Q: What does optB88-vdW//rev-vdW-DF2 give for the decomposition of chemisorbed or physisorbed Hf(NH<sub>2</sub>)F<sub>4</sub> to surface-bound Hf(NH<sub>2</sub>)F<sub>3</sub> and F on Hf/N-terminated HfN(100) (remark: this method puts whole depositions too far uphill)?
A: The ΔE of reaction with adsorbates at infinite separation is 0.49 eV.

Task: estimate the RPBE//rev-vdW-DF2 result for dissociation of adsorbed CH<sub>3</sub>NH into adsorbed CH<sub>3</sub> and NH on the Al-terminated (110) surface of D0₂₃ ZrAl<sub>3</sub> (remark: not checked against measurements).
Answer: ΔE of reaction with adsorbates at infinite separation -0.12 eV

Task: estimate the rev-vdW-DF2 result for the reaction SiH<sub>2</sub>I<sub>2</sub>* → SiH<sub>2</sub>I* + I* on Si-terminated IrSi(011) (axes b < a < c) precovered with 5.1 F per nm² (simulation cell of 1.57 nm² in the surface plane) (remark: not checked against measurements; it may split as it lands; a bond is so stretched that an adsorbate may be little more than its pieces; an adsorbed state may be short-lived).
Answer: ΔE of reaction with adsorbates at infinite separation -1.97 eV

Task: estimate the RPBE//r2SCAN+rVV10 result for the etch step *RuO2Cl + *Cl → RuO2Cl2(g) (the Ru is an adatom, and takes Cl from the terrace) on Ru(10-10) with 6.5 Cl/nm² on the terrace (lateral cell area of 0.92 nm²) (remark: not checked against measurements; its electronic state is in doubt; r2SCAN+rVV10's magnetism here may be an artefact).
Answer: net reaction energy after product desorption 2.95 eV, energy change to the adsorbed product in its lowest-energy binding mode found 0.29 eV and E<sub>des</sub> (from the most stable adsorbed form found) 2.66 eV

Q: What does HSE06-D3(BJ)//r2SCAN+rVV10 give for the etch step F(g) → F (on the site's own Si), with the surface's Ge-Si (the named bond) parted (the first reaction of F• near the Si-Ge back bond of (*Ge)2(*SiF)SiF; Ge in place of two of the site's Si neighbours) on (2×1) Si(100) with F on every dimer atom, one each (lateral cell area of 1.18 nm²) (remark: not checked against measurements; its electronic state is in doubt)?
A: The energy of the product relative to the separated reactants is -3.62 eV.

Q: What does r2SCAN+rVV10 give for the reaction Ge-Se + NH3 → Ge-NH2 + H-Se of one molecule with one Ge-Se bond in non-crystalline GeSe<sub>2</sub> (averaged over 3 representative bonds) (remark: this method missed its lab check on reaction energies; a learned potential made the glass)?
A: The reaction energy ΔE referenced to the isolated molecule and the bare glass, negative if favorable is 0.82 eV.

Task: estimate the optB88-vdW//rev-vdW-DF2 result for the surface reaction NH_ad → H_ad + N_ad on Rh(211) in the presence of 9.4 coadsorbed NH per nm² (simulation cell of 1.07 nm² in the surface plane) (remark: not checked against measurements; the layer rearranges into a higher form than its reference, and a lower one may exist).
Answer: ΔE of reaction with adsorbates at infinite separation 0.28 eV

Q: What does r2SCAN+rVV10 give for the reaction O-H* + Ti(NMe2)4 → O-Ti(NMe2)3* + HNMe2 (first ligand exchange) on hydroxylated (111) surface of bixbyite-type Y<sub>2</sub>O<sub>3</sub>, bearing 3.1 bridging OH groups per square nanometre (1.94 nm² slab cell) (remark: not checked against measurements)?
A: The reaction energy with both reactants and products at infinite separation is -1.79 eV, the energy of reaction from isolated reactants to adsorbed products, before any product desorbs is -2.43 eV and the desorption energy of the gaseous product is 0.65 eV.

Q: What does optB88-vdW//rev-vdW-DF2 give for the reaction Si3H8* → SiH3SiH2* + SiH3* on Ni-terminated δ-Ni2Si(100) (axes b < a < c) precovered with 13.4 Si per nm² (1.05 nm² cell) (remark: not checked against measurements; the surface itself rearranges)?
A: The ΔE of reaction with adsorbates at infinite separation is -1.38 eV.

Q: What does RPBE//r2SCAN+rVV10 give for the reaction O-H* + (O)2Zr(NMe2)2* → (O)3Zr(NMe2)* + HNMe2 (later ligand exchange; following O-H* + Zr(NMe2)4 → O-Zr(NMe2)3* + HNMe2 and then O-H* + O-Zr(NMe2)3* → (O)2Zr(NMe2)2* + HNMe2; the grafted Zr is bonded to three O of the surface) on hydroxylated monoclinic HfO<sub>2</sub>(001), with 7.6 bridging OH per nm² (periodic cell with a 1.06 nm² cross section) (remark: not checked against measurements; may be largely strain)?
A: The ΔE<sub>rxn</sub> (to separated products) is -0.92 eV, the reaction energy to the adsorbed products, before desorption is -1.13 eV and the desorption energy of the gas-phase product is 0.22 eV.

Task: estimate the rev-vdW-DF2 result for the bond scission of adsorbed C<sub>2</sub>H<sub>5</sub> that gives CH<sub>3</sub>* and CH<sub>2</sub>* on the Al-terminated (100) surface of NiAl (remark: not checked against measurements).
Answer: ΔE of reaction with adsorbates at infinite separation -0.59 eV

Q: What does RPBE//rev-vdW-DF2 give for the reaction C2H5* → CH3* + CH2* on Si-terminated HfSi(210) (axes b < c < a) (remark: not checked against measurements)?
A: The ΔE of reaction with adsorbates at infinite separation is 0.28 eV.

Q: What does HSE06-D3(BJ)//r2SCAN+rVV10 give for the reaction N-SiH2(NEt2)* + NH2 → N-SiH2(NEtCHMe)* + NH3 (hydrogen abstraction by a radical; following N-H* + SiH2(NEt2)2 → N-SiH2(NEt2)* + HNEt2; the grafted Si is bonded to one NH of the surface) on β-phase Si<sub>3</sub>N<sub>4</sub>(0001) at coverages of 6.0 NH<sub>2</sub> nm⁻² and 6.0 NH nm⁻² (periodic cell with a 1.50 nm² cross section) (remark: not checked against measurements)?
A: The E<sub>rxn</sub> (non-interacting reactants to non-interacting products) is -0.82 eV, the E(adsorbed products before desorption) − E(separated reactants) is -0.97 eV and the desorption energy of the gas-phase product is 0.16 eV.

Q: What does r2SCAN+rVV10 give for the reaction Si-Si + NH3 → Si-NH2 + H-Si of one molecule with one Si-Si bond in amorphous SiOₓ with x = 1.75 (modelled as Si40O70) (mean over 3 typical bonds) (remark: this method missed its lab check on reaction energies; the glass is a bond-switching model; many such bonds gave no path)?
A: The reaction energy ΔE referenced to the isolated molecule and the bare glass, negative if favorable is 0.19 eV.

Q: What does optB88-vdW//rev-vdW-DF2 give for the dissociation of adsorbed Me-amd into CH<sub>3</sub>NC(CH<sub>3</sub>)NCH<sub>2</sub>* and H* on Co(0001) (Me-amd: N,N'-dimethylacetamidinate) (remark: not checked against measurements)?
A: The ΔE of reaction with adsorbates at infinite separation is -0.01 eV.

Q: What does HSE06-D3(BJ)//r2SCAN+rVV10 with a CCSD(T) cluster correction give for the etch step (*Ge)SiF3 → *GeF + SiF2(g) (SiF2 leaving) on hydrogen-terminated germanium (111) with one Ge-H bond per top-layer atom (periodic slab with a lateral area of 1.25 nm²) (remark: r2SCAN+rVV10 missed its lab check on desorption)?
A: The ΔE<sub>r</sub> (final state: separated products) is 3.06 eV and the desorption energy of the gas-phase product is 0.38 eV.